Simulation summary

According to DFT-r2SCAN, a-InGaZnO4 (cooled at 270 K/ps) with interstitial H (charge +1, as a hydroxyl whose O is bonded to Ga at 2.06 Å, Zn at 2.14 Å, In at 2.17 Å, with the next O 2.29 Å from H) (remark: a learned potential made the glass; this method's wavenumbers just missed their lab check) has a harmonic O-H stretch wavenumber of 3762 cm-1, a O-H bond length of 0.964 Å and a Bader charge of H of 0.55 e.